DFT results

compound & symmetry & method & K_0 [GPa] \\
\hline
monoclinic Al6AgCa2 & C2/m & DFT (r2SCAN) & 65 \\
monoclinic AgScS2O8 & C2/m & DFT (r2SCAN) & 38 \\
orthorhombic Ni2Se & Cmcm & r2SCAN+rVV10 & 51 \\
CaMgRhIn3 & Pmma & DFT (r2SCAN) & 63 \\
Mg6Rh5Zn & Immm & DFT (r2SCAN) & 116 \\
monoclinic Rb2Si2S5 & C2/c & r2SCAN+rVV10 & 18 \\
BaCuF4 & Cmc21 & DFT (r2SCAN) & 62 \\
tetragonal MoTiCrO6 & P4_2nm & r2SCAN+U & 237 \\